Calculated properties

Calculations on Cd6S5Se in P3m1 with MACE-MPA-0 (machine-learned potential) yield an elastic constant C44 of 12.02 GPa. Calculations on Li7Ag2N3 in R-3m with MACE-MPA-0+D3(BJ) (machine-learned potential) yield an elastic constant C44 of 21.00 GPa.